First-principles data

Task: estimate the r²SCAN+SOC result for NbWCu2Al4 (space group C222) (C222 order) (remark: doubtful: it includes the strain energy of another functional's geometry).
Answer: relative energy E_rel (reference: C2 ordering) 1.070 meV per atom

Q: What does PET-OMat-S (machine-learned potential) give for Ag2Al2STe3 (space group P1, No. 1) (P1 configuration, 50% heteroatomic pairs)?
A: The relative energy E_rel (reference: C2 ordering) is 0.017 meV per atom.

Q: What does LDA give for B5P2AsSb2 (space group P1, No. 1) (P1 configuration, 67% heteroatomic pairs) (remark: doubtful: it includes the strain energy of another functional's geometry)?
A: The relative energy E_rel (reference: C2 ordering) is 0.972 meV per atom.

Q: What does r²SCAN+rVV10 give for Li2PbSnS2Se2 (space group P-421m) (remark: doubtful: it includes the strain energy of another functional's geometry)?
A: The relative energy E_rel (reference: C2 ordering) is -0.814 meV per atom.

Q: What does PBE0 give for Zn2Cd2S2SeTe (space group Aem2, No. 39) (remark: doubtful: it includes the strain energy of another functional's geometry)?
A: The relative energy E_rel (reference: C2 ordering) is 7.224 meV per atom.

Q: What does r²SCAN give for Zn2Ge2PAs3 (space group Fmm2, No. 42)?
A: The relative energy E_rel (reference: C2 ordering) is 27.24 meV per atom.

Q: What does r²SCAN give for MgLi2SiS2Se2 (space group Pm, No. 6) (Pm configuration, 50% heteroatomic pairs) (remark: doubtful: it includes the strain energy of another functional's geometry)?
A: The relative energy E_rel (reference: C2 ordering) is 5.897 meV per atom.

Q: What does HSE06 give for HfZrTaNbSn2 (space group Aem2, No. 39) (remark: doubtful: it includes the strain energy of another functional's geometry)?
A: The relative energy E_rel (reference: C2 ordering) is 0.763 meV per atom.

Q: What does r²SCANh give for Cu2CdGeSe2Te2 (space group P1, No. 1) (P1 configuration, 67% heteroatomic pairs) (remark: doubtful: it includes the strain energy of another functional's geometry)?
A: The relative energy E_rel (reference: C2 ordering) is 15.16 meV per atom.

Task: estimate the LDA result for Mg2Ge2P3As (space group C2, No. 5) (P1 configuration, 67% heteroatomic pairs) (remark: doubtful: it includes the strain energy of another functional's geometry).
Answer: relative energy E_rel (reference: C2 ordering) 0.012 meV per atom

Q: What does r²SCAN give for Be2Si2P3As (space group Pm, No. 6) (P1 configuration, 50% heteroatomic pairs)?
A: The relative energy E_rel (reference: C2 ordering) is 81.43 meV per atom.

Q: What does LDA give for Cu4Ag2Al9 (space group P-1, No. 2) (remark: doubtful: it includes the strain energy of another functional's geometry)?
A: The relative energy E_rel (reference: C2 ordering) is -0.138 meV per atom.